{"compound": "surface step Ta(CH3)3Cl* + AlH3Cl* → TaH(CH3)3Cl* + AlH2Cl* on the aluminum-terminated (110) face of Al3Ta", "method": "r2SCAN+rVV10//rev-vdW-DF2", "remark": "the same calculation in rev-vdW-DF2 missed its lab check", "E_TS − E_IS, with the reactants adsorbed separately as the initial state [eV]": 0.59}
{"compound": "Mo(110) with half a monolayer of O adsorbed at three-fold hollows in a (2×1) pattern", "system": "surface Mo atom (bonded to 2 O and 10 Mo, and to Ge of the adsorbate; 1.1 Å below the adsorbate-free surface's top heavy atom) beside reacted GeH4 (split into GeH3 (on Mo) and H (on Mo)), coverage 0.89 per nm²", "method": "r2SCAN ΔSCF on r2SCAN+rVV10 geometries", "remark": "its lab check passed, but had no case like this; other products may be lower", "Fermi-referenced Mo 3d5/2 XPS binding energy calibrated to a single measured peak [eV]": 228.23, "Mo 3d5/2 CLS relative to the substrate component [eV]": 0.34, "initial-state term of ΔE_B(Mo 3d5/2) relative to the substrate line [eV]": 0.43, "ΔBE_final(Mo 3d5/2) vs. substrate peak [eV]": -0.09}
{"compound": "gas-phase dissociation Sc(SiMe3)Cl2⁺ (rearranged) → ScCl2 + SiMe3⁺", "method": "ωB97M-V//ωB97X-D3(BJ)", "remark": "not checked against measurements", "reaction energy for dissociation at 0 K [eV]": 1.04}
{"compound": "clean (111) facet of Cu", "system": "reaction Hf(NMe2)4 → C8H23HfN4* + H* (by C-H scission; Hf(NMe2)4 = tetrakis(dimethylamido)hafnium) at a full inhibitor layer of 1,3-dimethylimidazol-2-ylidene (bound by IMe → C5H7N2* + ½ H2; 3.4 per nm²), 1.48 nm² cell, gas at 10 Pa", "method": "transition-state theory on r2SCAN+rVV10", "remark": "not checked against measurements; a product has no bond to the surface, and might desorb; its electronic state is in doubt; the inhibitors move aside, over an unknown barrier; with estimated vibrations", "log10 of the rate constant of the reverse reaction in s⁻¹ at 250 °C": 6.7}
{"compound": "a shorted capacitor of tetragonal (P4mm) PbTiO3 (001) between Pt(001) electrodes", "system": "17 cation planes thick, ending in TiO2, fcc Pt strained to fit the film, abrupt single-domain model, with Zr in place of all the outermost cations at its top interface, polarized away from the top interface", "method": "RPBE on r2SCAN+rVV10 geometries", "remark": "not checked against measurements", "n-type Schottky barrier shift at the top interface with respect to the stoichiometric case [eV]": -0.26}
{"compound": "zinc blende ZnO with Mg on 66.7% of the cation sites", "system": "stress-free, one quasi-random Mg32Zn16O48 cell", "method": "HSE06 on r2SCAN+rVV10 geometries", "remark": "this method missed its lab check", "calculated band gap E_g (counting any defect levels) [eV]": 4.03}
{"compound": "substitutional H on an O site in amorphous indium silicon oxide (In/Si = 5/1)", "system": "charge +1, with H bonded to Si at 1.53 Å, In at 2.19 Å, In at 2.36 Å, and 2.48 Å from the nearest O", "method": "r²SCAN", "remark": "a learned potential made the glass; this method's wavenumbers just missed their lab check", "highest hydrogen mode frequency, harmonic [cm-1]": 1958, "Bader atomic charge of H [e]": -0.72}
{"compound": "gas-phase reaction AsH2(NCO) → AsH + HNCO", "method": "PBE0-D3(BJ)", "remark": "not checked against measurements", "reaction enthalpy at 298 K [kJ/mol]": 137.6, "ΔS of reaction at T = 298 K and p = 1 bar [J/(mol K)]": 137}
{"compound": "amorphous multicomponent oxide with In, Ga and Zn cations in a mole ratio of 3:2:1", "system": "O atom (bonded to 1 In, 1 Ga and 1 Zn; 3.19 Å from the defect) at an O vacancy holding two H (charge +2; as one H on metal and a hydroxyl; the missing O was bonded to 2 In and 1 Zn; nearest metals In at 1.9 Å, Zn at 2.3 Å, In at 2.6 Å, Ga at 2.9 Å and Ga at 3.3 Å)", "method": "LAK on r2SCAN geometries", "remark": "such values missed their lab check; a learned potential made the glass", "¹⁷O quadrupole coupling constant (C_Q) [MHz]": 3.62}
{"compound": "amorphous Si3N4 with 4.3 NH2 and 4.3 NH per nm²", "system": "HfCl4 adsorbed on a full inhibitor layer of 1,2,4-triazole (bound by triazole + NH2* → C2H2N3* + NH3; 3.4 per nm²), less one molecule per cell,, 1.16 nm² cell", "method": "optB88-vdW//r2SCAN+rVV10", "remark": "not checked against measurements; one patch of a glass that a learned potential made; the slab has a lower form", "adsorption energy for molecular (undissociated) adsorption, negative if favorable [eV]": -2.01}
{"compound": "CH3Cl adsorbed on Si-terminated tetragonal MoSi2(112)", "method": "rev-vdW-DF2", "length of the longest C-H bond within the adsorbed species [angstrom]": 1.10, "C–Cl bond length in the adsorbate [angstrom]": 1.80}
{"compound": "the reaction CH3CH2CH3* → CH3CH2CH2* + H* on Ru(10-15)", "method": "rev-vdW-DF2", "d(C–H) at the transition state for the bond being cleaved [angstrom]": 1.53, "modulus of the imaginary harmonic frequency of the transition structure on a rigid slab [cm-1]": 834, "q_Bader(ads) at the TS [e]": -0.11, "zero-point energy correction to the forward activation energy [eV]": -0.17}